Relaxed structures from a DFT study of a free-standing 0.99 nm diameter [10-10] nanowire of Cu2Al3 (P-3m1); 38 atoms per repeat

They can include metastable forms, forms that only their symmetry keeps from distorting, and reference structures, such as a clean host or a free molecule. Many lattices were held, and may come from another functional.

A wire (22 Al and 16 Cu atoms), relaxed in PBEsol:
38
Lattice="7.0949 0 0 0 21.1 0 0 -10.55 18.2731" pbc="T F F"
Al 5.866 4.138 5.21
Al 2.318 6.412 5.21
Al 2.475 2.309 5.307
Al 6.023 8.241 5.307
Cu 1.155 4.315 5.975
Cu 4.702 6.234 5.975
Cu 4.724 2.219 6.306
Cu 1.177 8.331 6.306
Al 0.087 2.093 6.764
Al 3.635 8.457 6.764
Al 3.528 4.287 6.883
Al 7.076 6.263 6.883
Cu 2.454 2.159 7.718
Cu 5.937 4.196 7.688
Cu 2.39 6.353 7.689
Cu 6.001 8.391 7.718
Al 1.195 4.195 8.519
Al 4.743 6.355 8.519
Al 4.776 2.108 8.713
Al 1.229 8.442 8.714
Al 2.376 2.293 10.139
Al 5.916 4.218 10.053
Al 2.369 6.332 10.053
Al 5.924 8.257 10.139
Cu 1.135 4.43 10.922
Cu 4.683 6.12 10.922
Cu 4.696 2.31 11.182
Cu 1.149 8.241 11.182
Al 0.007 2.154 11.692
Al 3.554 8.396 11.693
Al 3.496 4.205 12.109
Al 7.044 6.345 12.109
Cu 2.283 2.176 12.488
Cu 5.905 4.243 12.51
Cu 2.358 6.307 12.51
Cu 5.83 8.374 12.488
Al 1.11 4.117 13.415
Al 4.658 6.434 13.415

A wire (22 Al and 16 Cu atoms, spin-polarized), relaxed in r2SCAN:
38
Lattice="7.0949 0 0 0 21.1 0 0 -10.55 18.2731" pbc="T F F"
Al 5.883 4.142 5.231
Al 2.337 6.408 5.23
Al 2.45 2.253 5.297
Al 5.997 8.297 5.298
Cu 1.168 4.301 5.999
Cu 4.716 6.249 6.001
Cu 4.723 2.216 6.286
Cu 1.176 8.333 6.286
Al 0.068 2.104 6.766
Al 3.532 4.28 6.82
Al 7.08 6.271 6.82
Al 3.616 8.447 6.765
Cu 2.416 2.191 7.707
Cu 5.933 4.219 7.701
Cu 2.385 6.331 7.701
Cu 5.964 8.36 7.707
Al 1.192 4.207 8.527
Al 4.74 6.344 8.528
Al 4.733 2.149 8.691
Al 1.185 8.401 8.691
Al 2.369 2.293 10.144
Al 5.949 4.202 10.064
Al 2.401 6.348 10.064
Al 5.917 8.258 10.144
Cu 1.154 4.458 10.925
Cu 4.701 6.092 10.926
Cu 4.703 2.325 11.158
Cu 1.155 8.225 11.159
Al 0.019 2.177 11.707
Al 3.566 8.373 11.707
Al 3.507 4.199 12.158
Al 7.055 6.351 12.158
Cu 2.288 2.176 12.494
Cu 5.917 4.247 12.51
Cu 2.369 6.302 12.511
Cu 5.836 8.373 12.493
Al 1.118 4.123 13.408
Al 4.666 6.426 13.408
